Relaxed structures from a DFT study of CoH(PF3)3 adsorbed on Co/Si-terminated CoSi2(110)

They can include metastable forms and reference structures, such as a clean host or a free molecule. Learned potentials proposed many of the starting structures, and made any amorphous part.

A slab (Co41F9HP3Si80), relaxed in rev-vdW-DF2 with the first 72 atoms held:
134
Lattice="13.1029 0 0 -4.3676 12.3535 0 0 0 25" pbc="T T F"
Co 0 0 6
Co 6.551 0 6
Si 2.184 0.772 6
Si 8.735 0.772 6
Si 0 2.316 6
Si 6.551 2.316 6
Co 2.184 3.088 6
Co 8.735 3.088 6
Si 4.368 3.861 6
Si 10.919 3.861 6
Si 2.184 5.405 6
Si 8.735 5.405 6
Co -2.184 6.177 6
Co 4.368 6.177 6
Si 0 6.949 6
Si 6.551 6.949 6
Si -2.184 8.493 6
Si 4.368 8.493 6
Co 0 9.265 6
Co 6.552 9.265 6
Si 2.184 10.037 6
Si 8.735 10.037 6
Si 0 11.581 6
Si 6.551 11.581 6
Co 3.276 0 7.891
Co 9.827 0 7.891
Si 5.46 0.772 7.891
Si 12.011 0.772 7.891
Si 3.276 2.316 7.891
Si 9.827 2.316 7.891
Co -1.092 3.088 7.891
Co 5.459 3.088 7.891
Si 1.092 3.861 7.891
Si 7.643 3.861 7.891
Si -1.092 5.405 7.891
Si 5.46 5.405 7.891
Co 1.092 6.177 7.891
Co 7.643 6.177 7.891
Si 3.276 6.949 7.891
Si 9.827 6.949 7.891
Si 1.092 8.493 7.891
Si 7.643 8.493 7.891
Co -3.276 9.265 7.891
Co 3.276 9.265 7.891
Si -1.092 10.037 7.891
Si 5.46 10.037 7.891
Si -3.276 11.581 7.891
Si 3.276 11.581 7.891
Co 0 0 9.783
Co 6.551 0 9.783
Si 2.184 0.772 9.783
Si 8.735 0.772 9.783
Si 0 2.316 9.783
Si 6.551 2.316 9.783
Co 2.184 3.088 9.783
Co 8.735 3.088 9.783
Si 4.368 3.861 9.783
Si 10.919 3.861 9.783
Si 2.184 5.405 9.783
Si 8.735 5.405 9.783
Co -2.184 6.177 9.783
Co 4.368 6.177 9.783
Si 0 6.949 9.783
Si 6.551 6.949 9.783
Si -2.184 8.493 9.783
Si 4.368 8.493 9.783
Co 0 9.265 9.783
Co 6.552 9.265 9.783
Si 2.184 10.037 9.783
Si 8.735 10.037 9.783
Si 0 11.581 9.783
Si 6.551 11.581 9.783
Co 9.813 0.005 11.628
Co 7.623 6.175 11.617
Co 3.283 9.246 11.622
Co -3.266 9.253 11.626
Co -1.087 12.34 11.643
Si 5.471 0.757 11.697
Si 12.007 0.752 11.687
Si 3.256 2.306 11.668
Si 9.805 2.323 11.703
Co 5.441 3.109 11.721
Co 11.998 3.09 11.652
Si 1.092 3.839 11.669
Si 7.661 3.861 11.7
Si -1.109 5.413 11.695
Co 1.119 6.17 11.723
Si 9.821 6.931 11.694
Si 1.087 8.515 11.7
Si 7.64 8.509 11.681
Si -1.078 10.021 11.703
Si 5.472 10.037 11.684
Si -3.292 11.572 11.688
Si 3.26 11.57 11.696
Si 5.432 5.446 11.753
Si 3.331 6.94 11.755
Si 2.159 0.739 13.503
Si -0.011 2.271 13.495
Si 6.6 2.269 13.507
Co 2.147 3.033 13.535
Si 10.913 3.875 13.518
Si 2.215 5.416 13.536
Si -0.067 6.989 13.497
Si 6.624 6.958 13.52
Si 4.347 8.562 13.547
Co 6.567 9.289 13.54
Si 8.776 10.001 13.544
Si 0.001 11.595 13.53
Si 6.506 11.608 13.544
Si 8.768 0.754 13.56
Co 8.739 3.094 13.581
Si 4.368 3.877 13.553
Si 8.679 5.434 13.572
Co 10.894 6.183 13.572
Si -2.216 8.525 13.564
Co 0.002 9.278 13.581
Si 2.229 9.994 13.571
Co 2.192 12.331 13.574
Co 8.712 12.319 13.565
Co 4.423 6.235 13.838
H 2.188 3.196 15.189
Co 3.124 4.458 15.405
P 4.827 6.599 15.897
F 5.733 7.903 16.174
F 0.217 4.499 16.55
F 5.712 2.881 16.566
P 1.622 5.218 16.648
F 1.091 6.705 16.561
P 4.19 3.265 16.756
F 5.777 5.665 16.766
F 3.638 1.796 16.931
F 3.786 7.038 17.022
F 1.78 5.143 18.215
F 4.257 3.649 18.282

A slab (Co41F9HP3Si80), relaxed in rev-vdW-DF2 with the first 72 atoms held:
134
Lattice="13.1029 0 0 -4.3676 12.3535 0 0 0 25" pbc="T T F"
Co 0 0 6
Co 6.551 0 6
Si 2.184 0.772 6
Si 8.735 0.772 6
Si 0 2.316 6
Si 6.551 2.316 6
Co 2.184 3.088 6
Co 8.735 3.088 6
Si 4.368 3.861 6
Si 10.919 3.861 6
Si 2.184 5.405 6
Si 8.735 5.405 6
Co -2.184 6.177 6
Co 4.368 6.177 6
Si 0 6.949 6
Si 6.551 6.949 6
Si -2.184 8.493 6
Si 4.368 8.493 6
Co 0 9.265 6
Co 6.552 9.265 6
Si 2.184 10.037 6
Si 8.735 10.037 6
Si 0 11.581 6
Si 6.551 11.581 6
Co 3.276 0 7.891
Co 9.827 0 7.891
Si 5.46 0.772 7.891
Si 12.011 0.772 7.891
Si 3.276 2.316 7.891
Si 9.827 2.316 7.891
Co -1.092 3.088 7.891
Co 5.459 3.088 7.891
Si 1.092 3.861 7.891
Si 7.643 3.861 7.891
Si -1.092 5.405 7.891
Si 5.46 5.405 7.891
Co 1.092 6.177 7.891
Co 7.643 6.177 7.891
Si 3.276 6.949 7.891
Si 9.827 6.949 7.891
Si 1.092 8.493 7.891
Si 7.643 8.493 7.891
Co -3.276 9.265 7.891
Co 3.276 9.265 7.891
Si -1.092 10.037 7.891
Si 5.46 10.037 7.891
Si -3.276 11.581 7.891
Si 3.276 11.581 7.891
Co 0 0 9.783
Co 6.551 0 9.783
Si 2.184 0.772 9.783
Si 8.735 0.772 9.783
Si 0 2.316 9.783
Si 6.551 2.316 9.783
Co 2.184 3.088 9.783
Co 8.735 3.088 9.783
Si 4.368 3.861 9.783
Si 10.919 3.861 9.783
Si 2.184 5.405 9.783
Si 8.735 5.405 9.783
Co -2.184 6.177 9.783
Co 4.368 6.177 9.783
Si 0 6.949 9.783
Si 6.551 6.949 9.783
Si -2.184 8.493 9.783
Si 4.368 8.493 9.783
Co 0 9.265 9.783
Co 6.552 9.265 9.783
Si 2.184 10.037 9.783
Si 8.735 10.037 9.783
Si 0 11.581 9.783
Si 6.551 11.581 9.783
Co 3.268 0.008 11.646
Co 1.078 6.178 11.618
Co 3.284 9.259 11.62
Co 5.459 12.346 11.623
Si 5.467 0.756 11.694
Si 12.017 0.753 11.701
Si 3.26 2.328 11.702
Si 9.815 2.307 11.676
Co -1.089 3.092 11.69
Co 5.455 3.086 11.659
Si 7.646 3.841 11.675
Si 1.116 3.863 11.704
Si -1.112 5.432 11.718
Si 5.431 5.412 11.701
Co 7.639 6.182 11.709
Si 3.272 6.937 11.697
Si 9.848 6.932 11.712
Si 1.094 8.502 11.684
Si 7.626 8.511 11.7
Co -3.265 9.254 11.682
Si -1.065 10.047 11.68
Si 5.468 10.031 11.699
Si -3.286 11.589 11.696
Si 3.265 11.581 11.694
Si 8.758 0.737 13.537
Si 0.039 2.299 13.514
Si 6.572 2.284 13.5
Si 4.364 3.872 13.521
Si 10.926 3.875 13.509
Si 8.736 5.373 13.492
Si 0.047 6.94 13.54
Si 6.477 6.992 13.514
Si -2.098 8.47 13.475
Co 0.033 9.283 13.545
Si 8.694 10.057 13.507
Si -0.012 11.594 13.54
Si 2.199 0.768 13.553
Co 2.193 3.1 13.588
Co 8.745 3.062 13.566
Si 2.118 5.435 13.568
Co 4.333 6.177 13.579
Si 4.315 8.522 13.565
Co 6.532 9.281 13.58
Si 2.242 10.006 13.552
Si 6.517 11.616 13.555
Co 2.184 12.335 13.568
Co -4.367 12.351 13.578
Co 10.906 6.186 13.709
H 8.956 3.166 15.179
Co 9.766 4.59 15.471
P 10.743 6.5 16.062
F 9.952 7.879 16.172
F 6.721 4.277 16.32
F -0.846 6.935 16.331
F 11.102 1.853 16.413
P 11.012 3.401 16.696
P 8.08 4.985 16.68
F -0.548 3.718 16.791
F 7.521 6.445 16.876
F 10.562 6.244 17.669
F 10.711 3.313 18.236
F 8.138 4.564 18.193

A slab (Co41F9HP3Si80), relaxed in rev-vdW-DF2 with the first 72 atoms held:
134
Lattice="13.1029 0 0 -4.3676 12.3535 0 0 0 25" pbc="T T F"
Co 0 0 6
Co 6.551 0 6
Si 2.184 0.772 6
Si 8.735 0.772 6
Si 0 2.316 6
Si 6.551 2.316 6
Co 2.184 3.088 6
Co 8.735 3.088 6
Si 4.368 3.861 6
Si 10.919 3.861 6
Si 2.184 5.405 6
Si 8.735 5.405 6
Co -2.184 6.177 6
Co 4.368 6.177 6
Si 0 6.949 6
Si 6.551 6.949 6
Si -2.184 8.493 6
Si 4.368 8.493 6
Co 0 9.265 6
Co 6.552 9.265 6
Si 2.184 10.037 6
Si 8.735 10.037 6
Si 0 11.581 6
Si 6.551 11.581 6
Co 3.276 0 7.891
Co 9.827 0 7.891
Si 5.46 0.772 7.891
Si 12.011 0.772 7.891
Si 3.276 2.316 7.891
Si 9.827 2.316 7.891
Co -1.092 3.088 7.891
Co 5.459 3.088 7.891
Si 1.092 3.861 7.891
Si 7.643 3.861 7.891
Si -1.092 5.405 7.891
Si 5.46 5.405 7.891
Co 1.092 6.177 7.891
Co 7.643 6.177 7.891
Si 3.276 6.949 7.891
Si 9.827 6.949 7.891
Si 1.092 8.493 7.891
Si 7.643 8.493 7.891
Co -3.276 9.265 7.891
Co 3.276 9.265 7.891
Si -1.092 10.037 7.891
Si 5.46 10.037 7.891
Si -3.276 11.581 7.891
Si 3.276 11.581 7.891
Co 0 0 9.783
Co 6.551 0 9.783
Si 2.184 0.772 9.783
Si 8.735 0.772 9.783
Si 0 2.316 9.783
Si 6.551 2.316 9.783
Co 2.184 3.088 9.783
Co 8.735 3.088 9.783
Si 4.368 3.861 9.783
Si 10.919 3.861 9.783
Si 2.184 5.405 9.783
Si 8.735 5.405 9.783
Co -2.184 6.177 9.783
Co 4.368 6.177 9.783
Si 0 6.949 9.783
Si 6.551 6.949 9.783
Si -2.184 8.493 9.783
Si 4.368 8.493 9.783
Co 0 9.265 9.783
Co 6.552 9.265 9.783
Si 2.184 10.037 9.783
Si 8.735 10.037 9.783
Si 0 11.581 9.783
Si 6.551 11.581 9.783
Co 9.823 0.003 11.635
Co 12.003 3.08 11.638
Co 7.647 6.186 11.632
Co -3.276 9.265 11.632
Co 3.281 9.275 11.638
Co -1.099 12.346 11.632
Si 5.466 0.749 11.699
Si 12.018 0.759 11.7
Si 3.25 2.303 11.689
Si 9.812 2.324 11.702
Co 5.465 3.084 11.692
Si 1.087 3.836 11.688
Si 7.667 3.862 11.7
Si -1.118 5.398 11.697
Si 5.464 5.433 11.689
Co 1.094 6.175 11.717
Si 9.835 6.946 11.695
Si 3.297 6.961 11.688
Si 1.09 8.52 11.697
Si 7.633 8.51 11.699
Si -1.086 10.03 11.695
Si 5.475 10.035 11.7
Si -3.295 11.585 11.699
Si 3.263 11.593 11.702
Si 2.18 0.748 13.522
Si -0.027 2.313 13.54
Si 6.598 2.283 13.509
Si 4.335 3.883 13.45
Si 10.939 3.855 13.541
Si 2.251 5.357 13.509
Si 8.698 5.415 13.542
Si -0.09 7.013 13.463
Si 6.574 6.96 13.523
Si 4.362 8.52 13.539
Si 2.197 10.02 13.542
Si -0.021 11.612 13.54
Si 8.764 0.752 13.557
Co 2.164 3.075 13.579
Co 8.746 3.092 13.584
Co 4.373 6.2 13.578
Co 10.891 6.178 13.573
Si -2.226 8.523 13.569
Co -0.01 9.291 13.573
Co 6.561 9.285 13.575
Si 8.77 10.013 13.554
Si 6.514 11.608 13.554
Co 2.184 12.342 13.584
Co 8.72 12.338 13.575
H 4.66 3.651 15.107
Co 3.415 4.531 15.62
F 0.316 5.245 16.282
F 1.715 7.216 16.289
F 3.779 1.467 16.425
F 6.424 5.199 16.433
P 1.83 5.652 16.437
P 2.969 2.789 16.696
P 4.909 5.528 16.701
F 1.513 2.194 16.798
F 4.991 7.099 16.801
F 1.858 5.626 18.02
F 3.237 2.87 18.25
F 4.916 5.249 18.255

A slab (Co41F9HP3Si80), relaxed in rev-vdW-DF2 with the first 72 atoms held:
134
Lattice="13.1029 0 0 -4.3676 12.3535 0 0 0 25" pbc="T T F"
Co 0 0 6
Co 6.551 0 6
Si 2.184 0.772 6
Si 8.735 0.772 6
Si 0 2.316 6
Si 6.551 2.316 6
Co 2.184 3.088 6
Co 8.735 3.088 6
Si 4.368 3.861 6
Si 10.919 3.861 6
Si 2.184 5.405 6
Si 8.735 5.405 6
Co -2.184 6.177 6
Co 4.368 6.177 6
Si 0 6.949 6
Si 6.551 6.949 6
Si -2.184 8.493 6
Si 4.368 8.493 6
Co 0 9.265 6
Co 6.552 9.265 6
Si 2.184 10.037 6
Si 8.735 10.037 6
Si 0 11.581 6
Si 6.551 11.581 6
Co 3.276 0 7.891
Co 9.827 0 7.891
Si 5.46 0.772 7.891
Si 12.011 0.772 7.891
Si 3.276 2.316 7.891
Si 9.827 2.316 7.891
Co -1.092 3.088 7.891
Co 5.459 3.088 7.891
Si 1.092 3.861 7.891
Si 7.643 3.861 7.891
Si -1.092 5.405 7.891
Si 5.46 5.405 7.891
Co 1.092 6.177 7.891
Co 7.643 6.177 7.891
Si 3.276 6.949 7.891
Si 9.827 6.949 7.891
Si 1.092 8.493 7.891
Si 7.643 8.493 7.891
Co -3.276 9.265 7.891
Co 3.276 9.265 7.891
Si -1.092 10.037 7.891
Si 5.46 10.037 7.891
Si -3.276 11.581 7.891
Si 3.276 11.581 7.891
Co 0 0 9.783
Co 6.551 0 9.783
Si 2.184 0.772 9.783
Si 8.735 0.772 9.783
Si 0 2.316 9.783
Si 6.551 2.316 9.783
Co 2.184 3.088 9.783
Co 8.735 3.088 9.783
Si 4.368 3.861 9.783
Si 10.919 3.861 9.783
Si 2.184 5.405 9.783
Si 8.735 5.405 9.783
Co -2.184 6.177 9.783
Co 4.368 6.177 9.783
Si 0 6.949 9.783
Si 6.551 6.949 9.783
Si -2.184 8.493 9.783
Si 4.368 8.493 9.783
Co 0 9.265 9.783
Co 6.552 9.265 9.783
Si 2.184 10.037 9.783
Si 8.735 10.037 9.783
Si 0 11.581 9.783
Si 6.551 11.581 9.783
Co -1.087 3.076 11.649
Co 5.445 3.093 11.627
Co 7.629 6.177 11.647
Co 3.256 9.266 11.619
Co -1.085 12.335 11.618
Co 5.469 12.341 11.627
Si 5.475 0.773 11.683
Si 12.024 0.754 11.702
Si 3.261 2.305 11.695
Si 9.809 2.305 11.688
Si 1.104 3.846 11.695
Si 7.639 3.84 11.688
Si -1.112 5.396 11.668
Si 5.438 5.411 11.702
Co 1.076 6.2 11.723
Si 9.826 6.927 11.668
Si 3.297 6.952 11.7
Si 7.626 8.5 11.695
Co -3.248 9.256 11.724
Si 5.454 10.019 11.696
Si -3.28 11.601 11.7
Si 3.271 11.595 11.684
Si 1.066 8.54 11.754
Si -1.04 10.027 11.754
Co 6.568 0.024 13.543
Si 8.778 0.735 13.545
Si 0.011 2.321 13.521
Si 6.502 2.344 13.545
Si 10.884 3.831 13.497
Si 2.24 5.354 13.499
Si 8.717 5.364 13.499
Co 10.88 6.121 13.534
Si 0.001 6.977 13.542
Si 6.556 6.959 13.524
Si -2.16 8.5 13.55
Si 2.259 10.043 13.537
Si 8.671 10.071 13.503
Si -0.018 11.654 13.529
Co 0.004 0.007 13.58
Si 2.23 0.729 13.572
Co 2.195 3.067 13.573
Co 8.71 3.052 13.566
Si 4.406 3.841 13.563
Co 4.376 6.183 13.58
Si 4.312 8.521 13.571
Co 6.528 9.268 13.573
Si 6.522 11.61 13.562
Co 0.046 9.334 13.84
H -2.109 6.236 15.188
Co -1.214 7.525 15.405
P 0.332 9.799 15.895
F 1.251 11.095 16.167
F 1.53 6.227 16.552
F 9.647 9.569 16.559
F -0.36 4.8 16.662
P -0.042 6.348 16.68
P -2.706 8.185 16.719
F 9.108 7.274 16.794
F 1.168 8.928 16.934
F -0.814 10.335 16.861
F -0.11 6.555 18.24
F -2.424 8.276 18.265
